Calculated properties

CrAsTe [Pca2_1, no. 29] by DFT (PBE) → magnetization M 1.0 μB/atom
Rb2Pt3Se4 [Fmmm, no. 69] by HSE06 hybrid DFT → magnetization M 0.0 μB/atom
TiMo [Cmmm] by r2SCAN meta-GGA → magnetization M 0.0 μB/atom
RbCo2F6 [F-43m, no. 216] by r2SCAN+U → magnetization M 0.1 μB/atom
CuSc2Se4 [Fd-3m, no. 227] by r2SCAN+rVV10 → magnetization M 0.0 μB/atom
Ni2BeAl [Fm-3m] by r2SCAN meta-GGA → magnetization M 0.0 μB/atom
Cs4TlIBr4 [C2/m, no. 12] by DFT (PBE) → magnetization M 0.0 μB/atom
thallium(I) chloride [P4/nmm, no. 129] by r2SCAN+rVV10 → magnetization M 0.0 μB/atom